r2SCAN+rVV10 predicts that a 180° domain wall of (110) orientation in Hf0.5Zr0.5O2 in its polar orthorhombic Pca2_1 structure (with the tetragonal pattern reversed and the polar layers in register, cations ordered in planes that alternate along c) has a mean Hf bond length inside a domain of 2.144 Å, a mean Zr bond length inside a domain of 2.160 Å, a lav(Zr), domain wall of 2.161 Å, a lav(Hf), domain wall of 2.144 Å, a mean bond length lav of Hf at the top of the barrier to domain-wall motion of 2.139 Å and a mean bond length lav of Zr at the top of the barrier to domain-wall motion of 2.168 Å.

r2SCAN+rVV10 gives a 180° domain wall of (100) orientation in HfO2 in its polar orthorhombic Pca2_1 structure (with the tetragonal pattern reversed and the polar layers in register, at -3% biaxial strain across the polar axis) a mean Hf bond length inside a domain of 2.117 Å, a lav(Hf), domain wall of 2.126 Å and a mean bond length lav of Hf at the top of the barrier to domain-wall motion of 2.118 Å.